{"formula": "OH-terminated α-cristobalite SiO2(101) with 4.9 single Si-OH groups per nm²", "case": "gain peak (mostly the O-H stretch of weakly hydrogen-bonded OH bonded to Si; the lower in wavenumber of 2 such) in the infrared difference spectrum (after less before, reacting groups only, field normal to the surface, 20 cm-1 line width) of the step O-MoOCl3* + H2O → O-MoOCl2(OH)* + HCl (earlier: MoOCl4 binds at O-H and loses Cl as HCl), 1.6 nm² cell", "xc": "r²SCAN+rVV10", "remark": "such values missed their lab check in r2SCAN+rVV10; the product may have lower forms", "harmonic normal-mode frequency [1/cm]": 3660}
{"formula": "H-passivated Si(100)-2×1 surface made up of H–Si–Si–H dimers", "case": "band of the rock of CH3 bonded to C (mixed with the C-C stretch of CH3 bonded to C; the 3rd highest in wavenumber of 5 such; 5 modes per cell) at the reacting site after the step Si-H* + Mo(NtBu)2(NMe2)2 → Si-Mo(NtBu)2(NMe2)* + HNMe2, 1.2 nm² cell", "xc": "r²SCAN+rVV10", "remark": "the product may have lower forms", "intensity-weighted mean harmonic frequency [1/cm]": 933, "harmonic wavenumber ν̃ of the deuterated analogue (D instead of H) [1/cm]": 734}